First-principles data

Zr3TiO8 in I-42m, #121 / r²SCAN / self-trapped hole (STH) level above Ev: 1.48 eV / hole self-trapping energy: 0.44 eV
La2Ni4AgGe3 in P-4m2, #115 / r²SCAN / formation enthalpy: -0.55 eV per atom